Calculated properties

At the r2SCAN+SOC level, the neutral N self-interstitial in hexagonal Zr<sub>4</sub>InGeN<sub>2</sub> (space group P-6m2) (32 atoms per supercell, pure elements as reference) shows an energy of formation of 0.17 eV.

At the BEEF-vdW level, the (11-20) surface of CaCdPH (space group P63mc) (10.5 Å film) (remark: doubtful: it includes the strain energy of another functional's geometry) shows a surface energy per unit area of 0.70 J/m².

At the r2SCAN meta-GGA level, Hf6TiN7 (space group I4/mmm) shows a ΔH<sub>f</sub> of -1.88 eV atom⁻¹.

At the MS-PBEl level, NbSn (space group Cmcm) shows a density of states within about 0.4 eV of the Fermi energy of 0.553 states/eV per atom.

According to DFT (PBEsol), Ti6CoCu5 (space group C2/m) has a V/N of 13.7 Å^3/atom.

According to AM05, Rh substituting for Si (4-fold site) in γ-Si3N4 (space group Fd-3m) (16.7% Rh) (remark: doubtful) has a total magnetization of the cell of 0.200 Bohr magnetons and a maximum site-projected spin moment of 0.085 Bohr magnetons.

According to DFT (PBEsol), Fe6Co5NiPt2 (space group Amm2) has a net magnetic moment μ of 1.86 Bohr magnetons per atom.

According to PET-OMAD-S (machine-learned potential), tetragonal W<sub>2</sub>S<sub>5</sub>O (space group I4/mmm) (remark: doubtful: the cell and its end members may not have kept one structure) has a ΔH<sub>mix</sub> relative to WO<sub>3</sub> (Pm-3m) and WS<sub>3</sub> (Pm-3m) of 16.26 meV atom⁻¹.